DFT results

With DFT (r2SCAN), we obtain for Cl substituting for Te (site 1 of 4) in HgZn3Te4 in Pm (1 in 16) a calculated widest gap in the density of states around E_F of 0.874 eV and a calculated energy of the lowest unoccupied state relative to the highest occupied state of 0.000 eV.
With PET-OMat-S (machine-learned potential), we obtain for SrCa2In2As4 in C2/m a Voigt–Reuss–Hill shear modulus of 20.75 GPa, a VRH Young's modulus of 51.84 GPa, a Γ-point frequency of the computational cell's topmost phonon branch of 210.1 cm⁻¹, an excess enthalpy over a mechanical mixture of C2/m Sr3In2As4 and C2/m Ca3In2As4 of 5.982 meV per atom, an isotropic Poisson ratio (VRH) of 0.249 and a longitudinal sound velocity v_l (polycrystalline) of 3.797 km s⁻¹.
Calculations on VO (100) in P4/nmm (12.6 Å slab) with DFT-LDA yield a work function Φ of 3.74 eV.
With HSEsol, we obtain for Tl2PtCl6 in Fm-3m a calculated widest gap in the density of states around E_F of 2.753 eV and a calculated energy of the lowest unoccupied state relative to the highest occupied state of 2.753 eV.
With HISS+SOC, we obtain for a sheet of PoSbBr in P3m1 (1 layer) a calculated lowest direct bandgap of 1.224 eV.
With MACE-MPA-0 (machine-learned potential), we obtain for LiAgSO4 (100) in I-4 (12.7 Å slab) a surface formation energy of 0.29 J/m2.
With HSEsol, we obtain for the (010) surface of Sc4BBrCl4 in C2/m (7.1 Å film) (remark: doubtful) a calculated E_gap of 0.28 eV.
With DFT-LDA, we obtain for a substitutional Cl impurity at the Se site (ClSe) in Sc4BiTe2Se in P2/m (1/4 substitution) a density of electronic states g(E) within roughly 0.4 eV on either side of the Fermi level of 0.602 states/eV per atom.